Calculated properties

| Compound | Space group | Method | Result |
|---|---|---|---|
| hexagonal La3NiFeS7 | P6_3, #173 | DFT-r2SCAN | in-plane (ab) electron effective mass 27 mₑ; conduction-band effective mass along c 6.5 mₑ |
| monoclinic C13H12N4O2 | P2_1/m, #11 | r2SCAN+rVV10 | VB1–VB2 splitting 0.20 eV |
| EuIr2Ge2 | I4/mmm | DFT-r2SCAN | V/N 18.3 Å3/atom |
| orthorhombic SrSn4 | Imma, #74 | DFT-r2SCAN | shortest Sn–Sn distance 2.88 angstrom; shortest Sr–Sn bond length 3.42 angstrom |